At the HSE06 ΔSCF on r²SCAN+rVV10 geometries level, an F atom (in F5W; bonded to W; F-W 1.86 Å; one of 4 alike) of the adsorbed product of the step S-H* + WF6 → S-WF5* + HF on cubic (zinc-blende) ZnS(110) with a 1:1 H2S:top-layer Zn ratio, one third of the H2S split to SH + H (θ = 0.82 nm⁻²) (remark: not checked against measurements; the surface is metastable, as it has a lower form; the product may have lower forms; less sure, as electrons probably drifted into a level that the hole pulls down) shows an EB(F 1s) − EB(F 1s, F bonded to W in WF6 gas) of -3.41 eV.
According to r²SCAN-D4/SMD//B3LYP-D4, the aqueous reaction H2O + C2H8O2Si2 (SMILES O[Si]1(O)C[SiH2]C1) → Si(OH)3(CH2SiH2CH3) (non-ionized species at 1 mol·L⁻¹ in pure water, solvent not modeled explicitly) (remark: checked against only a few measurements) has a reaction Gibbs energy ΔrG at 25 °C of -154.5 kJ mol⁻¹.
At the ωB97M-V//r²SCAN+rVV10 level, the etch reaction YF3(s) + 3 HBr(g) → YBr3(g) + 3 HF(g) of bulk YF3 [Pnma] (remark: only r2SCAN+rVV10 has a lab check's verdict) shows an overall reaction energy per atom removed of 4.81 eV.
At the LAK with a full core hole on r²SCAN geometries level, an O atom (neighbours Ga at 1.87 Å (which has 4 O), Zn at 2.07 Å (5 O), In at 2.18 Å (5 O), In at 2.18 Å (6 O)) in amorphous 10:1:1 indium-gallium-zinc oxide (quenched, defect-free, sample ID 5, 1 eV broadening applied, energy calibrant: measured ZnO peak) (remark: such values missed their lab check; a learned potential made the glass) shows an O K-edge absorption onset at a cross section of 0.25 Mb of 532.48 eV, an intensity-weighted mean energy of the O K-edge absorption (528–548 eV) of 538.62 eV, an energy of the 1st of 3 peaks in the oxygen K-edge X-ray absorption spectrum of 535.7 eV, an energy position of oxygen K-edge XANES peak 2 of 3 of 545.3 eV and an oxygen K-edge NEXAFS peak position (3rd peak out of 3) of 547.1 eV.
At the hybrid DFT (HSE06) level, an O substitutional on N next to an O substitutional on N in w-AlN (charge -1, spin 1/2, about C1 symmetry, nucleus: O with 3 Al at 1.80 to 1.91 Å, part of the defect, 1.91 Å from the atom with the most spin) (remark: this charge is never the stable one) shows a local p-channel spin population (PAW-sphere projection) of 0.015 electrons.
According to DFT (r2SCAN), an Er substitutional on C in Si2CN4 [Aea2, no. 41] has a number of unpaired electrons outside 4f shells in charge state -4 of 1.
According to PBEsol on rescaled r²SCAN geometries, the bound vacancy–fluorine pair in Nb [Im-3m, no. 229] (relative to the vacancy-free host, F adjacent to 5 Nb, HF as F source and H2 as by-product) (remark: not checked against measurements) has an energy of solution ΔE_sol (ZPE not included) of 2.15 eV and an E_sol incl. r2SCAN ZPE of 2.08 eV.
According to PBEsol on HSE06 geometries, Ga on Si's site next to P on Si's site in α-quartz SiO2 [P3221] (charge +1, spin 1/2, about C1 symmetry, nucleus: Ga with 4 O at 1.75 to 1.92 Å, part of the defect, 1.92 Å from the atom with the most spin) (remark: HSE06, which gave the structure, may spread the hole too far; the sign means little, as η is near 1) has a CQ(⁶⁹Ga) of -38.5 MHz.
At the HSE06-D3(BJ)//r²SCAN+rVV10 level, the reaction O-BCl2* + H2O → O-BCl(OH)* + HCl (co-reactant's ligand exchange; following O-H* + BCl3 → O-BCl2* + HCl; the grafted B is bonded to two O of the surface) on hydroxylated m-HfO2(-111) (2.3 terminal OH nm⁻², 2.3 bridging OH nm⁻²) (1.31 nm² supercell) (remark: not checked against measurements; other bonds change too; the reference surface relaxed to a lower form) shows a reaction energy after byproduct desorption, relative to the separated reactants of 0.28 eV, a pre-desorption reaction energy E_rxn (vs. separated reactants) of -0.27 eV and a ΔE for desorption of the volatile product of 0.55 eV.
At the RPBE on r²SCAN+rVV10 geometries level, a shorted capacitor of wurtzite Al0.86Sc0.14N (0001) between Rh(111) electrodes (8 cation planes thick, ordered alloy with zigzag chains of the rarer cation, fcc Rh strained to fit the film, abrupt single-domain model) (remark: not checked against measurements) shows an internal electric field along the film normal (positive along the polarization) of 0.6 MV/cm.
According to RPBE//rev-vdW-DF2, SiH3 adsorbed on Mo(110) precovered with 2.3 acac per nm² (1.75 nm² cell, acac: acetylacetonate) (remark: the same calculation in rev-vdW-DF2 missed its lab check on clean surfaces; the layer has a lower arrangement that the search missed) has a formation energy with SiH4(g) and H2(g) as reference states of -1.08 eV.
According to r²SCAN on HSE06 geometries, H at an interstitial site next to a Be substitutional on Ga in monoclinic Ga2O3 (charge +1, spin 1/2, on the Ga site with 4 O at a mean 1.84 Å, about C1 symmetry, nucleus: Ga with 4 O at 1.83 to 1.87 Å, 3.23 Å from the atom with the most spin) has a CQ(⁶⁹Ga) of 20.7 MHz and a spin-up minus spin-down electron count in the atom's Voronoi cell of -0.003 electrons.
At the ωB97M-V//ωB97X-D3(BJ) level, the Nb(CH3O)5···N2H4 precursor complex on the gas-phase protolysis pathway to Nb(NH2NH)(CH3O)4 + CH3OH (S = 0) (remark: not checked against measurements) shows an enthalpy relative to the separated reactants at 298 K of -73.1 kJ mol⁻¹.
According to hybrid DFT (HSE06), the H-decorated V_N near the interface between SiO2 and GaN(1-100) (at a depth of 0.5 Å in the GaN from interface 1) (remark: one site in one model; one charge is only metastable; the passivant doesn't stay bonded at the defect; this method missed its lab check) has a 0/-1 trap level above the GaN valence band edge of 3.29 eV.
According to DFT (r2SCAN), a Ga dangling bond back-bonded to three N atoms near the interface of SiO2 on the polar faces of Al0.25Ga0.75N (0.6 Å into the Al0.25Ga0.75N from interface 1, the metal face, (0001), of Al0.25Ga0.75N against SiO2, total charge 0, reaction: Ga• + H2 → Ga-H + H) (remark: one path at one site in one model; not checked against measurements) has a reaction energy from isolated reactants to isolated products of 1.29 eV.
At the rev-vdW-DF2 level, the reaction RhCp(CO)2* → Rh(CO)2* + (Cp)* on Rh(211) precovered with 11.2 H per nm² (surface cell area 1.78 nm²) (remark: this method missed its lab check on clean surfaces' barriers; an adsorbate's ring lies on the surface, and has nearly left its metal; only an estimate, as no saddle converged) shows an ETS − EIS, with the adsorbed reactant as initial state of 0.67 eV.
At the DFT (r2SCAN) level, SrF2 [Fm-3m, no. 225] (cubic fluorite, shear plane (001), shear direction [100], all other σij = 0) (remark: past the first instability in r2SCAN) shows an effective elastic constant of the slowest sound wave at shear strain γ = 28% of 8.4 GPa, an effective elastic constant of the slowest sound wave at shear strain γ = 31.5% of 1.3 GPa and an effective elastic constant of the slowest sound wave at shear strain γ = 35% of -7.7 GPa.
At the HSE06 on r²SCAN geometries level, an O atom (bonded to 1 Ga and 2 Zn; 3.96 Å from the defect) at interstitial H (charge -1; as H on metal; nearest metals Zn at 1.7 Å, Zn at 1.7 Å, Zn at 2.6 Å, Ga at 2.7 Å and Zn at 2.7 Å) in amorphous Ga-Zn oxide (Ga:Zn = 1:2) (remark: such values missed their lab check; a learned potential made the glass; usually not the lowest form at this charge) shows a ¹⁷O quadrupole coupling C_Q (eQV_zz/h) of 3.70 MHz.
At the LAK on r²SCAN geometries level, a Zn atom (bonded to 4 O at 1.92 to 2.03 Å) in amorphous 2:1:3 indium-gallium-zinc oxide (defect-free quenched configuration #7) (remark: such values missed their lab check; a learned potential made the glass) shows a C_Q(⁶⁷Zn) of 24.4 MHz.
According to DFT (r2SCAN), ZrN [Fm-3m, no. 225] (fully relaxed (111)[1-10] shear deformation) has a small-strain shear modulus of 172 GPa.
According to hybrid DFT (HSE06), interstitial oxygen near the interface between amorphous Al2O3 and the underlying amorphous SiO2 (charge-dependent bonding (+1: 2 Al + 1 O, -2: 3 Al), 4.7 Å within a-Al2O3 from interface 1) (remark: one site in one model; a metastable level; includes a wider rearrangement of the stack; the defect moves or rebonds away from this site; not converged with the cell's size; its depth differs with its charge; this method missed its lab check; includes rebonding) has a vertical defect level above the valence band edge of amorphous Al2O3, charge state -1 to -2 of 3.47 eV, a relaxation energy after the vertical transition from charge -1 to -2 of 2.05 eV and a configuration-coordinate difference ΔQ between the -1 and -2 charge states of 3.4 amu^½ Å.
According to r²SCAN+rVV10, a bilayer of MoSSe (Se-Mo-S from the bottom) on MoSSe (S-Mo-Se from the bottom) sliding from AbA BcB to AbA CaC stacking (at +2% biaxial strain, sites lettered from the bottom, anions in capitals) (remark: this method missed its lab check) has a shear domain-wall width w from the Frenkel-Kontorova (FK) model of 3.97 nm.
At the optB86b-vdW on r²SCAN geometries level, vacancy-mediated Y diffusion in Ti3SiC2 [P63/mmc, no. 194] (occupying the Si lattice site, associated with a missing Si atom) (remark: not checked against measurements; activation energies built on it missed their lab check) shows a migration energy in the (001) plane of 0.94 eV and a highest transition-state energy among the impurity hops, referenced to the ground-state impurity–vacancy complex of 0.94 eV.
At the harmonic transition-state theory on rev-vdW-DF2 level, CHCCCHCHO* → CHCCCHCO* + H* on Ir(100) (remark: this method missed its lab check on barriers) shows a log10 of the rate constant of the forward reaction in s⁻¹ at 200 °C of 7.8, a log10 of the rate constant of the forward reaction in s⁻¹ at 300 °C of 8.9, a log10 of the rate constant of the forward reaction in s⁻¹ at 400 °C of 9.6 and a 300 °C reverse rate constant per site at unit coverages, log10(k/s⁻¹) of 4.1.